InGa2TeSe2 (Cm, monoclinic), nanosheet, 1 ML by r2SCAN+D3(BJ) (remark: doubtful) → electron affinity 3.79 eV